Computed values

formula & space group & system & functional & remark & result \\
\hline
HfCoPt2 (100) surface & I4/mmm, tetragonal & 7.8 Å thick film & GGA-PBEsol & - & mean distance to the closest neighbouring atom 2.665 Å; z_max − z_min of the slab's atomic positions 5.778 Å; shortest interatomic distance 2.580 Å \\
Mo2RhNi (110) surface & Pmmm, orthorhombic & 8.8 Å thick film & GGA-PBEsol & - & surface energy σ 2.7 J m-2 \\
BaTeSe (010) surface & Imm2, orthorhombic & 11.0 Å thick film & HSE & doubtful: it includes the strain energy of another functional's geometry & surface energy σ 0.3 J m-2 \\
FePtPdNi (11-20) surface & R3m, rhombohedral & 8.0 Å thick film & r²SCAN & - & density of states N(E) averaged over approximately EF ± 0.2 eV 0.771 states/eV per atom; DOS spin polarization near EF -65.12 %; largest on-site spin moment 3.348 μB \\
TaNb2WS8 & R3m, rhombohedral & neutral Ta_Nb (site 2 of 2), 36-atom host supercell & rVV10 & - & density of states N(E) averaged over approximately EF ± 0.4 eV 0.533 states/eV per atom \\
Mg2Cd3S3Se2 & Imm2, orthorhombic & - & vdW-DF-cx & doubtful: it includes the strain energy of another functional's geometry & formation enthalpy -0.9 eV atom⁻¹ \\
Pt2AuZn6 (001) surface & C2/m, monoclinic & 15.7 Å thick film & HSE & - & density of states N(E) averaged over approximately EF ± 0.2 eV 0.184 states/eV per atom \\
In3Al2AsSb4 (100) surface & I-4m2, tetragonal & 4.5 Å thick film & WC & - & valence band maximum below the vacuum level 4.7 eV \\
Sr2NiO3Cl & - & thin (100)-oriented layer, t ≈ 8 Å, outermost Ni atoms replaced with Mn & optPBE-vdW & - & valence band maximum below the vacuum level 4.1 eV \\
Ta3Nb2VC6 (010) surface & C2/m, monoclinic & 4.7 Å thick film & PET-OMat-S (machine-learned potential) & - & surface energy σ 3.0 J m-2 \\
KBa2BiO5 (100) surface & Immm, orthorhombic & 8.6 Å thick film & GGA-PBEsol & - & CBM depth below vacuum 2.8 eV \\
MgMnAu2 & P4/mmm & (110) surface, 4.5 Å film & BLYP & doubtful & density of states N(E) averaged over approximately EF ± 0.2 eV 0.520 states/eV per atom; DOS spin polarization near EF -31.33 % \\
barium titanate (BaTiO3) & Amm2, orthorhombic & As_Ti, 1 out of 6 & vdW-DF-C09 & doubtful & total spin moment per cell 0.332 μB; largest on-site spin moment 0.093 μB \\
Ba2Ga3Si & Fmmm, orthorhombic & Ge_Si, 1 out of 4 & optB88-vdW & - & density of states N(E) averaged over approximately EF ± 0.4 eV 0.488 states/eV per atom \\
MnWN2 & P63/mmc, hexagonal & Mo_W, 1 out of 8 & GGA-PBEsol & - & unit-cell parameter a 2.828 Å; lattice parameter c 10.58 Å; average distance from the dopant site to its 6 nearest neighbors 2.135 Å; relative change in mean atomic volume -0.172 % \\
MgZn5Se4Te2 (10-10) surface & P31m, trigonal & 6.2 Å thick film & HSE & - & theoretical VBM–CBM gap 3.3 eV \\
BeAg2GeSe4 & I-4 & Bi substituting for Se, 1 in 16 & HSE & - & theoretical largest gap near EF 0.688 eV; theoretical highest occupied to lowest unoccupied eigenvalue gap 0.688 eV; total spin moment per cell 1 μB; largest on-site spin moment 0.215 μB \\
Y2IrSi2 & P4/mbm, tetragonal & - & GGA-PBEsol & - & theoretical VBM–CBM gap 0.0 eV \\
La4Ir3RhAu2 & Cm, monoclinic & - & r²SCAN & - & density of states N(E) averaged over approximately EF ± 0.4 eV 0.575 states/eV per atom; Voigt–Reuss–Hill shear modulus 20.11 GPa; modulus of elasticity (Hill average) 56.26 GPa; enthalpy of mixing ΔH_mix from the Cmmm end members La2Rh2Au and La2Ir2Au 0.566 meV atom⁻¹; Poisson's ratio (Hill) 0.399; longitudinal wave speed cL in a polycrystal 3.216 km s⁻¹ \\
Al9Ni4Pt2 & R3, rhombohedral & - & r²SCAN & - & V/N 14 A^3/atom \\
Rh2Ni3 (001) surface & Immm, orthorhombic & 12.8 Å thick film & WC & - & density of states N(E) averaged over approximately EF ± 0.2 eV 1.870 states/eV per atom; DOS spin polarization near EF -31.61 %; largest on-site spin moment 0.798 μB \\
Pd5HgAs & P4/mmm, tetragonal & - & v2-sregTM & - & density of states N(E) averaged over approximately EF ± 0.4 eV 0.441 states/eV per atom \\
Rb2OsF2Cl4 & C2/m & neutral Cl vacancy, 36-atom cell & r²SCAN & doubtful: the run may have ended in a false, metastable or unconverged electronic or spin state & average outward displacement of the defect's nearest neighbors 0.051 Å; maximum host-atom displacement Δr_max 0.316 Å \\
Ni3AgAl4 & P4/mmm & (110) surface, 10.2 Å film & HSE & - & density of states N(E) averaged over approximately EF ± 0.2 eV 0.257 states/eV per atom \\
Pb2CdS3 (001) surface & Cmcm, orthorhombic & 11.7 Å thick film & HSE12 & - & theoretical VBM–CBM gap 2.1 eV \\
Bi2Pd & Fm-3m & Sb substituting for Bi, 1 in 16 & r²SCAN+SOC & doubtful: it includes the strain energy of another functional's geometry & substitutional energy -0.1 eV \\
BeZnS2 & I-42d, tetragonal & neutral V_Zn, 32-atom host supercell & r²SCAN & - & average outward displacement of the defect's nearest neighbors 0.159 Å; maximum host-atom displacement Δr_max 0.167 Å \\
RuRhTe4 & P21/c, monoclinic & neutral V_Ru, relative to the pure elements, supercell of 24 atoms & HSE & doubtful: it includes the strain energy of another functional's geometry & defect formation energy 1.1 eV \\
K2NaCrH6 & Fm-3m & (110) surface, 5.7 Å film & r²SCAN & - & largest on-site spin moment 3.018 μB \\
CsSnGaF6 & P1, triclinic & neutral F_i, relative to the pure elements, supercell of 27 atoms & HSE & doubtful: it includes the strain energy of another functional's geometry & defect formation energy -1.8 eV \\
In3Se2S2 (010) surface & C2/m, monoclinic & 7.7 Å thick film & HSE & - & theoretical VBM–CBM gap 2.7 eV \\
NbMo4 & I4/m, tetragonal & Zr_Nb, 1 out of 5 & PET-OMAD-S (machine-learned potential) & - & substitutional energy 0.2 eV \\